Computed values

amorphous SiO2 with 4.1 Si-CH3 per nm², reaction Mo(CO)6 → Mo(CO)5* + CO, 1.45 nm² cell, gas at 10 Pa by transition-state theory on ωB97M-V//r²SCAN+rVV10 (remark: not checked against measurements; may include the release of crowding strain; one patch of a glass that a learned potential made; the slab may have a lower form) => decadic logarithm of the rate constant for release of the gaseous product from the surface in s⁻¹ at 250 °C 13.0
amorphous Si3N4 with 4.3 NH2 and 4.3 NH per nm², reaction N-H* + Ru(EtCp)(NC4H4) → N-Ru(EtCp)* + pyrrole (Ru(EtCp)(NC4H4) = (ethylcyclopentadienyl)(pyrrolyl)ruthenium) at a full inhibitor layer of acetic acid (bound by AcOH + NH2* → C2H3O2* + NH3; 4.3 per nm²), 1.16 nm² cell, gas at 10 Pa by transition-state theory on r²SCAN+rVV10 (remark: not checked against measurements; its edge-sharing tetrahedra may be unusually reactive; one patch of a glass that a learned potential made; the slab has a lower form; with estimated vibrations) => decadic logarithm of the rate constant for release of the gaseous product from the surface in s⁻¹ at 250 °C 8.5, log10 of the reaction probability at 250 °C -19.0
silicon (100) surface, 2×1 dimer reconstruction, with one hydrogen atom on each dimer atom, reaction Si-H* + HfCpCl3 → Si-Cl* + HfH(C5H5)Cl2 (HfCpCl3 = trichloro(cyclopentadienyl)hafnium), supercell area 1.18 nm², p_gas = 10 Pa by transition-state theory on optB88-vdW//r²SCAN+rVV10 (remark: not checked against measurements) => decadic logarithm of the rate constant for release of the gaseous product from the surface in s⁻¹ at 250 °C 12.5
Si0.5Ge0.5(100)-(2×1), with one H on each dimer atom, reaction Ge-H* + Ge2H6 → Ge-GeH2(GeH3)* + H2, 1.22 nm² cell, gas at 10 Pa by transition-state theory on ωB97M-V//r²SCAN+rVV10 (remark: not checked against measurements; one random arrangement of the alloy) => decadic logarithm of the rate constant for release of the gaseous product from the surface in s⁻¹ at 250 °C 12.2